First-principles data

orthorhombic (Pca2_1) Hf0.5Zr0.5O2(001) ferroelectric capacitor with W(110) electrodes at zero bias, 8 cation planes thick, ordered alloy, bcc W strained to fit the film, abrupt single-domain model, polarization counted from cubic fluorite, polarized from bottom to top, with one added H atom between cation planes 5 and 6 from the bottom, one per 79 Å², neutral cell, planes counted from the interface that the polarization points away from by r²SCAN+rVV10 (remark: not checked against measurements) → Fermi-level-referenced band shift from the defect at cation plane 7 -0.22 eV, Fermi-level-referenced band shift from the defect at cation plane 8 0.00 eV
orthorhombic (Pca2_1) HfO2(001) ferroelectric capacitor with Pt(110) electrodes at zero bias, 8 cation planes thick, fcc Pt strained to fit the film, abrupt single-domain model, polarization counted from cubic fluorite, polarized from bottom to top, with one O moved from the film's outermost layer into the electrode at the top interface, one per 79 Å², neutral cell, planes counted from the interface that the polarization points away from by r²SCAN+rVV10 (remark: not checked against measurements; the electrode is strained by up to 6.2%; an electrode reconstructed; the defect may be spread over several sites) → Fermi-level-referenced band shift from the defect at cation plane 7 -0.19 eV, Fermi-level-referenced band shift from the defect at cation plane 8 -0.25 eV
shorted MIM capacitor with a wurtzite Al0.67Sc0.33N(0001) dielectric and Pt(111) electrodes, 8 cation planes thick, ordered alloy with zigzag chains of the rarer cation, fcc Pt strained to fit the film, abrupt single-domain model, polarized from bottom to top, with one N vacancy in the layer of cation plane 3 from the bottom, one per 55 Å², neutral cell, planes counted from the interface that the polarization points away from by r²SCAN+rVV10 (remark: not checked against measurements) → Fermi-level-referenced band shift from the defect at cation plane 7 -0.16 eV, Fermi-level-referenced band shift from the defect at cation plane 8 -0.07 eV
a shorted capacitor of polar (Pca21) Hf0.5Zr0.5O2 (001) between ZrN(001) electrodes, 8 cation planes thick, ordered alloy, rock-salt ZrN strained to fit the film, abrupt single-domain model, polarization counted from cubic fluorite, polarized from bottom to top, with one O moved from the film's outermost layer into the electrode at the bottom interface, one per 53 Å², neutral cell, planes counted from the interface that the polarization points away from by r²SCAN+rVV10 (remark: not checked against measurements; the defect may be spread over several sites) → Fermi-level-referenced band shift from the defect at cation plane 7 -0.07 eV, Fermi-level-referenced band shift from the defect at cation plane 8 -0.06 eV